First-principles data

Ca<sub>2</sub>NiFeO<sub>6</sub> in P2<sub>1</sub>/c
functional: DFT-r2SCAN
mass density: 4.72 g cm⁻³
cohesive energy E<sub>c</sub>: 5.13 eV/atom
DOS at the Fermi level: 0.16 per eV per atom

Na3Ag(PO4)2 in C2/m
functional: DFT-r2SCAN
enthalpy of formation: -2.0 eV/atom

KBe<sub>2</sub>F<sub>5</sub> in P31m
functional: r2SCAN+rVV10
enthalpy of formation: -3.4 eV/atom

Ag<sub>2</sub>HgSI<sub>2</sub> in Cmc2<sub>1</sub>
functional: r2SCAN+rVV10
magnetic moment per atom: 0.0 μB per atom

BaNi<sub>2</sub>CoO<sub>6</sub> in P312
functional: DFT-r2SCAN
mass density: 5.31 g cm⁻³
energy above the convex hull of competing phases: 10 meV per atom
cohesive energy E<sub>c</sub>: 4.89 eV/atom

HfGeF<sub>8</sub> in C2/c
functional: r2SCAN+rVV10
volume per atom: 12 Å3/atom

Na<sub>6</sub>Si<sub>2</sub>O<sub>7</sub> (sodium pyrosilicate) in C2
functional: DFT-r2SCAN
enthalpy of formation: -2.3 eV/atom
experiment: Na6Si2O7 (phase not stated): formation enthalpy = -3632 kJ/mol (298 K)

CoFe<sub>2</sub>O<sub>2</sub>F<sub>4</sub> in P4<sub>2</sub>/mnm
functional: r2SCAN+U
calculated direct band gap: 1.86 eV

NiV<sub>2</sub>Br<sub>6</sub> in Pnnm
functional: r2SCAN+rVV10
mass density: 5.02 g cm⁻³
cohesive energy E<sub>c</sub>: 3.65 eV/atom

NaLi<sub>3</sub>TiO<sub>4</sub> in P-43m
functional: r2SCANh
volume per atom: 13 Å3/atom

Re3Ru2Be in P-62m
functional: DFT-r2SCAN
volume per atom: 14 Å3/atom

LiCoPO4 in Pc, element: Li
functional: r2SCAN+U
energy above hull (E<sub>hull</sub>) of the Li-free host framework: 81 meV per atom

FeNiSi in P6<sub>3</sub>/mmc, compare: mixture
functional: LDA against the same mixture
formation energy with respect to competing phases (LDA): 60 meV per atom

MgMnS<sub>2</sub> in Pnnm
functional: r2SCAN+rVV10
mass density: 3.43 g cm⁻³
energy above the convex hull of competing phases: 37 meV per atom
cohesive energy E<sub>c</sub>: 4.22 eV/atom

ZnCo2S4 in C2/m
functional: DFT-HSE06
calculated direct band gap: 1.43 eV

B2 IrAl
functional: DFT-r2SCAN
mass density: 13.58 g cm⁻³
cohesive energy E<sub>c</sub>: 6.40 eV/atom
DOS at the Fermi level: 0.184 per eV per atom
experiment: density = 13.709 g/cm³ (X-ray)